DFT results

partially F-terminated AlN(0001) (three F to every four top Al atoms), surface Al atom (bonded to 3 N and F; 1.8 Å below the adsorbate-free surface's top heavy atom) beside intact adsorbed acetic acid, coverage 1.00 × 10¹⁴ cm⁻² by r2SCAN ΔSCF on r2SCAN+rVV10 geometries (remark: its lab check passed, but had no case like this; the slab has an unscreened polarization field; the slab's own field lowers the top's lines by roughly 0.55 eV against the substrate's; a bond of the surface opens) => core-level Al 2p3/2 binding-energy shift (relative to the substrate's own line) 0.89 eV, initial-state part of the Al 2p3/2 shift (relative to the substrate's own line) 0.60 eV
bare α-Al2O3(0001), surface Al atom (bonded to 3 O, and to N of the adsorbate; 0.4 Å above the adsorbate-free surface's top heavy atom; one of 3 alike) beside intact adsorbed Al(NMe2)3, coverage 0.73 per nm² by HSE06 ΔSCF on r2SCAN+rVV10 geometries (remark: its lab check passed, but had no case like this; partly dissociated, with a bond stretched by over 18%) => core-level Al 2p3/2 binding-energy shift (relative to the substrate's own line) -0.28 eV